Task: estimate the r²SCAN result for Re impurity at the Σ9 (114)[1-10] symmetric tilt grain boundary in body-centered cubic Mo (substituting on the most compressed Mo site, one solute atom per 0.84 nm²) (remark: this method missed its lab check).
Answer: impurity segregation energy with respect to the substitutional position in bulk Mo (negative = attractive) -0.56 eV